| formula | space group | system | functional | near-Fermi-level density of states (DOS, window half-width ≈ 0.4 eV) [states/eV per atom] |
|---|---|---|---|---|
| δ-Pd2Al3 | - | - | r²SCAN+rVV10 | 0.220 |
| tetragonal MgMoRh2 | P4/mmm | neutral Rh monovacancy (VRh), 32-atom supercell | HSE06 | 0.533 |